the gas-phase dissociative ionization e⁻ + Hf(NH2)(NMe2)3 → Hf(NMe2)3⁺ + NH2 + 2 e⁻ was studied in ωB97M-V//ωB97X-D3(BJ) (remark: not checked against measurements), where its thermochemical reaction threshold ΔE(0 K) equals 9.92 eV.
Within PBE0-D3(BJ)//ωB97X-D3(BJ), the gas-phase dissociative electron attachment e⁻ + AsH2(OH) → AsH2 + OH⁻ (remark: not checked against measurements) is found to have a thermochemical reaction threshold ΔE(0 K) of 1.58 eV.
Within ωB97M-V//ωB97X-D3(BJ), the gas-phase dissociative ionization e⁻ + Mo(NtBu)2Me2 → Mo(NtBu)2Me + CH3⁺ + 2 e⁻ (remark: not checked against measurements) is found to have a thermochemical reaction threshold ΔE(0 K) of 12.68 eV.
Within PBE0-D3(BJ)//ωB97X-D3(BJ), the process HONO(g) + e⁻ → N(OH)(g) + O⁺(g) + 2e⁻ (parent molecule: nitrous acid) is found to have a thermochemical reaction threshold ΔE(0 K) of 19.17 eV.
Within CCSD(T)//ωB97X-D3(BJ), the gas-phase ion-pair formation e⁻ + HCOOMe → O2CH⁻ + CH3⁺ + e⁻ (parent molecule: methyl formate) (remark: not checked against measurements) is found to have a thermochemical reaction threshold ΔE(0 K) of 10.13 eV.
the gas-phase ion-pair formation e⁻ + Fe(C4H6)(CO) → Fe(CO)⁻ + 1,3-C4H6⁺ + e⁻ (ligand: butadiene) was studied in ωB97M-V//ωB97X-D3(BJ) (remark: not checked against measurements; spin-contaminated), where its thermochemical reaction threshold ΔE(0 K) equals 10.12 eV.
dissociative electron attachment to gas-phase NH2OH yielding H⁻ and H2NO (parent molecule: hydroxylamine) was studied in CCSD(T)//ωB97X-D3(BJ) (remark: not checked against measurements), where its thermochemical reaction threshold ΔE(0 K) equals 2.55 eV.
the dipolar dissociation (DD) channel e⁻ + SiHF → F⁻ + [SiH]⁺ + e⁻ (gas phase) was studied in B2GP-PLYP-D3(BJ)//ωB97X-D3(BJ) (remark: not checked against measurements), where its thermochemical reaction threshold ΔE(0 K) equals 10.61 eV.
the gas-phase dissociative electron attachment e⁻ + AlCl(NHMe) → Al(NHMe) + Cl⁻ was studied in PBE0-D3(BJ)//ωB97X-D3(BJ) (remark: not checked against measurements), where its thermochemical reaction threshold ΔE(0 K) equals -0.07 eV.
the gas-phase ion-pair formation e⁻ + nBu → nPr⁺ (rearranged) + CH2⁻ + e⁻ (parent molecule: butyl radical) was studied in ωB97M-V//ωB97X-D3(BJ) (remark: not checked against measurements), where its thermochemical reaction threshold ΔE(0 K) equals 10.64 eV.
Within PBE0-D3(BJ)//ωB97X-D3(BJ), the gas-phase ion-pair formation e⁻ + InMe2(iPr) → InMe2⁻ + iPr⁺ + e⁻ (remark: not checked against measurements) is found to have a thermochemical reaction threshold ΔE(0 K) of 8.34 eV.
Within CCSD(T)//ωB97X-D3(BJ), the gas-phase ion-pair formation e⁻ + HCO → CO⁺ + H⁻ + e⁻ (remark: not checked against measurements) is found to have a thermochemical reaction threshold ΔE(0 K) of 13.87 eV.
the gas-phase ion-pair formation e⁻ + nPrNH2 → CH3CH2CH2NH⁺ (rearranged) + H⁻ + e⁻ (parent molecule: propylamine) was studied in ωB97M-V//ωB97X-D3(BJ) (remark: not checked against measurements), where its thermochemical reaction threshold ΔE(0 K) equals 8.58 eV.
Within PBE0-D3(BJ)//ωB97X-D3(BJ), the gas-phase dissociative electron attachment e⁻ + SiH3(tBu) → SiH2(tBu)⁻ + H (remark: not checked against measurements) is found to have a thermochemical reaction threshold ΔE(0 K) of 2.52 eV.
the gas-phase dissociative ionization e⁻ + Ga(tBu)2 → Ga(tBu) + tBu⁺ + 2 e⁻ was studied in ωB97M-V//ωB97X-D3(BJ) (remark: not checked against measurements), where its thermochemical reaction threshold ΔE(0 K) equals 7.56 eV.
Within ωB97M-V//ωB97X-D3(BJ), dissociative electron attachment to gas-phase PtBr(CO) yielding Br⁻ and Pt(CO) (remark: not checked against measurements; includes a large, rough spin-orbit shift) is found to have a thermochemical reaction threshold ΔE(0 K) of -0.49 eV.
Within ωB97M-V//ωB97X-D3(BJ), the gas-phase dissociative electron attachment e⁻ + AlMe(OiPr) → Al(OiPr) + CH3⁻ (remark: not checked against measurements) is found to have a thermochemical reaction threshold ΔE(0 K) of 1.19 eV.
the process InCl2(NH2)(g) + e⁻ → InCl(NH2)(g) + Cl⁺(g) + 2e⁻ was studied in PBE0-D3(BJ)//ωB97X-D3(BJ) (remark: not checked against measurements), where its thermochemical reaction threshold ΔE(0 K) equals 16.75 eV.
Within r2SCAN-D4//ωB97X-D3(BJ), the gas-phase dissociative ionization e⁻ + FeF2(CO) → FeF(CO) + F⁺ + 2 e⁻ (remark: not checked against measurements) is found to have a thermochemical reaction threshold ΔE(0 K) of 22.03 eV.
Within CCSD(T)//ωB97X-D3(BJ), the CClI⁺ + F + 2e⁻ channel in electron ionization of gaseous CFClI (remark: not checked against measurements) is found to have a thermochemical reaction threshold ΔE(0 K) of 12.76 eV.
Within B2GP-PLYP-D3(BJ)//ωB97X-D3(BJ), the MoO(OH)⁻ + O dissociation channel of electron attachment to an isolated MoO2(OH) molecule (remark: not checked against measurements) is found to have a thermochemical reaction threshold ΔE(0 K) of 5.54 eV.
Within PBE0-D3(BJ)//ωB97X-D3(BJ), the gas-phase dissociative ionization e⁻ + Rh(hfac)(C2H4) → Rh(hfac) + C2H4⁺ + 2 e⁻ (hfac: hexafluoroacetylacetonato) (remark: not checked against measurements; a ground state's spin is unsure) is found to have a thermochemical reaction threshold ΔE(0 K) of 12.06 eV.
the gas-phase ion-pair formation e⁻ + Si(NH2)(OMe)2 → Si(NH2)(OMe)⁺ + OCH3⁻ + e⁻ was studied in CCSD(T)//ωB97X-D3(BJ) (remark: not checked against measurements), where its thermochemical reaction threshold ΔE(0 K) equals 9.66 eV.
the gas-phase DEA channel (GaI3)2 + e⁻ → GaI3⁻ + GaI3 was studied in B2GP-PLYP-D3(BJ)//ωB97X-D3(BJ) (remark: not checked against measurements), where its thermochemical reaction threshold ΔE(0 K) equals -1.07 eV.